Computed values

crystal	symmetry	case	measured	method	result
Pd-Cu-Ga compound Pd₃CuGa₂	P4/mmm	(110) slab, slab thickness = 8.9 Å	-	PBEsol	work function 4.86 eV
ScNbC2	P63/mmc	W substituting for Sc, 1 in 8	-	PET-OMat-S (machine-learned potential)	substitution energy -0.53 eV
Ta-Rh-Al compound TaRh₂Al	I4/mmm	(100) slab, slab thickness = 4.0 Å	-	mBEEF	calculated band gap 0.00 eV
Y4CuSeS2	P2/m	Sc substituting for Y (next to 2 Cu, 3 S and 1 Se), 1 in 16	-	PBEsol	substitution energy 0.37 eV
Ag₂ZnSiS₄	Pmn2₁	(010) slab, slab thickness = 13.8 Å	bulk Ag2ZnSiS4 (monoclinic, Pc): band gap = 3.28 eV (direct)	r²SCAN	calculated band gap 2.07 eV
V-Sn compound VSn₂	-	(0001) film, approximately 7 Å thick	-	HSE12s	calculated band gap 0.00 eV
Zn₅S₂SeTe₂	R3m	(112̄0) slab, slab thickness = 8.1 Å	-	Stillinger-Weber (force field)	surface energy 0.82 J/m2
β-Al₂TiO₅	-	substitutional Cr on the Ti site, 1 in every 6 substituted	-	HSE06	substitution energy 4.09 eV